{"formula": "VTaN", "sg": "P4/nmm", "xc": "DFT-r2SCAN", "calculated electronic band gap [eV]": 0.0}
{"formula": "ZnBeSeTe", "sg": "R3m", "case": "-3% (0001) biaxial strain", "xc": "mBJ", "calculated electronic band gap [eV]": 2.7}
{"formula": "ordered Zr₀.₂₅Hf₀.₇₅N", "sg": "Pm-3m", "xc": "DFT-PBE", "calculated electronic band gap [eV]": 0.0}
{"formula": "wurtzite AlN", "sg": "P63mc", "xc": "GW (G0W0@PBE)", "calculated electronic band gap [eV]": 5.8, "experiment": "band gap = 6.2 eV (wurtzite, 298 K)"}